DFT results

r²SCAN+rVV10 predicts that a surface Hf atom (bonded to 6 O, and to Cl of the adsorbate; 1.2 Å below the adsorbate-free surface's top heavy atom) beside the adsorbed product of the step O-H* + Si2Cl6 → O-Si(SiCl3)Cl2* + HCl (SiCl3 = trichlorosilyl) on (001)-oriented monoclinic HfO2 after surface hydroxylation (7.6 × 10¹⁴ OH/cm² in bridging sites) (adsorption density 0.95 nm⁻²) (remark: the product may have lower forms) has a smallest bonded Hf–O distance of 1.99 Å, a largest bond length d(Hf–O) of 2.25 Å and a d(Hf–Cl_ads) of 2.92 Å.